Calculated properties

With LDA, we obtain for polar orthorhombic Hf0.5Zr0.5O2 with Ge substituting for 9.38% of the cations (σ = 0, one Zr15Hf14Ge3O64 SQS supercell, coherent polarization reversal with polar/spacer layer exchange) (remark: not checked against measurements) an energy of the switched state referenced to the as-built state, dopants staying on the same sites of -0.6 meV per formula unit and a spontaneous polarisation along c, taken as half the switched charge of 43.9 μC cm⁻². Calculations on polar orthorhombic (space group No. 29) HfO2 with Zr on 75% of cation sites, the dopants arranged to fill adjacent cation planes normal to c in turn (uniform switching with interconversion of polar and spacer layers, Zr24Hf8O64 supercell, no external stress) with LDA (remark: not checked against measurements) yield an energy of the switched state referenced to the as-built state, dopants staying on the same sites of 0.0 meV per formula unit and a spontaneous polarisation along c, taken as half the switched charge of 56.5 μC cm⁻². Calculations on polar orthorhombic Hf0.5Zr0.5O2 with Ge substituting for 6.25% of the cations (uniform switching through the tetragonal structure, (001) film, ε_biax = +1%, one quasirandom Hf15Zr15Ge2O64 cell) with PBEsol (remark: not checked against measurements; the tetragonal structure is distorted) yield an energy of the switched state referenced to the as-built state, dopants staying on the same sites of 8.1 meV per formula unit and a spontaneous polarisation along c, taken as half the switched charge of 41.8 μC cm⁻². Calculations on polar orthorhombic (Pca21) HfO2 with Lu on 3.12% of the cation sites and Ta on 3.12% of the cation sites (σ = 0, one Hf30LuTaO64 SQS supercell, coherent polarization reversal with polar/spacer layer exchange) with r²SCAN (remark: not checked against measurements) yield an energy of the switched state referenced to the as-built state, dopants staying on the same sites of 0.1 meV per formula unit and a spontaneous polarisation along c, taken as half the switched charge of 51.9 μC cm⁻².